Compound	Space group	Functional	Result
PbSn₂I₆	R3̄m	rev-vdW-DF2	density 5.38 g/cm³; energy above competing phases 1 meV/atom
Tl₂HfSe₃	C2/m	r²SCAN+rVV10	formation energy -1.01 eV per atom